First-principles data

Si2CO6 (C2) by DFT (PBEsol) → polycrystalline shear modulus in the Voigt-Reuss-Hill approximation 62.79 GPa, Young's modulus E in the Hill approximation 149.7 GPa